First-principles data

tetragonal SrCa6Pb in P4/mmm, neutral missing Pb atom (v_Pb), supercell of 32 atoms by DFT-PBEsol => mean radial displacement of the defect's first coordination shell (positive outward) 0.102 Å, greatest distance moved by any host atom 0.335 Å